In experiments on PbWO4 (scheelite, I41/a), the band gap is 3.9 eV. lead tungstate (PbWO4) (space group I41/amd) was studied in HSE06 hybrid DFT, where its calculated direct gap E_g^dir equals 4.78 eV.